First-principles data

With SCAN, we obtain for a (1 0 0)-oriented surface of RbNaLi2O2 in #31 (film thickness 6.9 Å) (remark: doubtful: it includes the strain energy of another functional's geometry) a surface energy γ of 0.58 J/m2.
Calculations on a (11-20)-oriented surface of CdZnSe2 in #160 (film thickness 8.3 Å) with DFT-r2SCAN yield a surface energy γ of 0.34 J/m2.
Calculations on a (1 1 0)-oriented surface of SnGeTe2 in #123 (film thickness 6.1 Å) with MACE-MPA-0 (machine-learned potential) yield a surface energy γ of 0.09 J/m2.
Calculations on a (1 0 0)-oriented surface of tetragonal strontium titanate in #140 (film thickness 8.2 Å) with SevenNet-l3i5 (machine-learned potential) yield a surface energy γ of 0.98 J/m2.